Crystal & Symmetry & Case & Functional & Remark & Result \\
\hline
monoclinic FeO₆PtSr₂ & No. 14 & T/K = 600 & r2SCAN+U & - & 50% thermal conductivity accumulation frequency at 100 nm grain size 65 1/cm; 90% thermal conductivity accumulation frequency at 100 nm grain size 233 1/cm \\
rhombohedral BrO₃Rb & No. 160 & - & r2SCAN & without LO-TO splitting & highest optical phonon frequency at Γ 801 1/cm \\
tetragonal INTh & No. 129 & holes & r2SCAN+SOC & - & thermopower S with 1e+18 carriers/cm³ at 600 K 596 μV/K; thermopower S with 1e+19 carriers/cm³ at 600 K 401 μV/K; thermopower S with 1e+20 carriers/cm³ at 600 K 237 μV/K; thermopower S with 1e+21 carriers/cm³ at 600 K 157 μV/K \\
half-Heusler DyPtSb & - & - & r2SCAN & - & effective LO phonon energy ħω_LO 17 meV \\